Simulation summary

formula & space group & theory & result \\
\hline
AgCuPdZn & P4mm, #99 & r2SCAN & density of electronic states g(E) within roughly 0.2 eV on either side of the Fermi level 0.311 states/eV per atom; average band velocity magnitude at E$_{F}$ 8.238 10⁵ m/s; free-carrier plasma energy averaged over all directions 7.248 eV; Drude plasma frequency for light polarized in the basal plane 7.195 eV; intraband plasma frequency ω$_{p}$ (E ∥ c) 7.353 eV; bulk resistivity × MFP, directional mean 9.215 10⁻¹⁶ Ω m² \\
CuIr$_{2}$Sc$_{3}$ & P4/mmm, #123 & PBEsol & atomic volume 16 A^3/atom \\